* ZnCd<sub>7</sub>S<sub>4</sub>Se<sub>3</sub>Te (Pm, #6): PBE mean electron effective mass 0.08 electron masses
* WMo<sub>3</sub>TeS<sub>4</sub>Se<sub>3</sub> (Pm, #6): r2SCAN+rVV10 (remark: doubtful) mean electron effective mass 0.61 electron masses